Simulation summary

DFT (r2SCAN) predicts that Y2Pd3Ga5 (Ibam) has a volume of 18.2 Å³/atom.